Simulation summary

Crystal, Symmetry, Functional, Reflectance dip wavelength [nm], Reflectivity at the dip [%]
La3N6NbY2, C2/m, DFT (r2SCAN), 710, 8
LaAuZn2Ga, Imm2, DFT (r2SCAN), 400, 35
TiPdZnAl, F-43m, DFT (r2SCAN), 520, 38
AlMnRu2, P4/mmm, DFT (r2SCAN), 500, 48
Sc4RhPd2Au, R-3m, DFT (r2SCAN), 450, 23
TiFeRh4Zn2, P4/mmm, DFT (r2SCAN), 620, 55
La2Pd4Sb3Sc, P-4m2, DFT (r2SCAN), 540, 42
Cu3InMg2, P63/mmc, DFT (r2SCAN), 700, 68